DFT results

## rhombohedral As₂Te₃
HSE06+D3 results
computed band gap: 0.41 eV
observed: As2Te3 (amorphous): optical gap = 0.83 eV (298 K, from (αħω)^1/2 extrapolation)